First-principles data

an O vacancy near the interface of SiO2 on 4H-SiC(1-100) (4.6 Å into the amorphous SiO2 from interface 2, at a site bonded to 2 Si) was studied in HISS (remark: one site in one model; one charge is only metastable; the same calculation in HSE06 missed its lab check), where its (0/-1) charge transition level above the VBM of 4H-SiC equals 3.82 eV and its (-1/-2) charge transition level above the VBM of 4H-SiC equals 4.36 eV.